At the r²SCAN+rVV10 level, CsHf4Ta2Te2Se2 in P-4m2 shows a formation enthalpy of -0.86 eV per atom.

According to B3LYP, Rh15Ir(BO3)16 in R-3 has a formation enthalpy of -1.85 eV per atom.

According to r2SCAN meta-GGA, Ni5AlSiTe2 in I4mm has a formation enthalpy of -0.33 eV per atom.

At the r²SCAN+rVV10 level, BaBeO2(010) surface in Cmce shows an ionization energy (IE) calculated with a semilocal XC functional of 4.98 eV and an electron affinity (semilocal DFT) of 0.40 eV.

At the r2SCAN meta-GGA level, RaPd5 in Pnma shows a bulk elastic modulus of 83 GPa.

At the r2SCAN meta-GGA level, HfTi2Au6 in Immm shows a shear elastic modulus of 53 GPa and an elastic modulus (E) of 144 GPa.

According to r2SCAN meta-GGA, Li3Hf9N11 in P-3m1 has a density ρ of 11.19 g/cm3, a formation energy ΔEcp relative to the most competing phases of 130 meV per atom, a crystal binding energy relative to isolated atoms of 6.63 eV per atom and a total DOS at the Fermi energy of 0.17 per eV per atom.

According to HSE06 hybrid DFT, KNbO2 in R3m has a computed Eg^dir of 2.37 eV and a computed band gap with SOC of 1.99 eV.

At the r2SCAN meta-GGA level, Ta2Fe3Ge2 in R3m shows a density ρ of 11.71 g/cm3, a formation energy ΔEcp relative to the most competing phases of 98 meV per atom and a crystal binding energy relative to isolated atoms of 5.52 eV per atom.

At the r²SCAN, for its lowest face level, CeN in Fm-3m shows a surface energy of 0.90 J/m^2 and a workfunction ϕ of 1.47 eV.

According to r²SCANh, KBiNiTeO6 in Pc has a computed Eg^dir of 3.73 eV, a density ρ of 7.05 g/cm3 and a formation energy ΔEcp relative to the most competing phases of 49 meV per atom.

At the r2SCAN meta-GGA level, LiZr4Zn7 in P2/m shows a formation enthalpy of -0.31 eV per atom.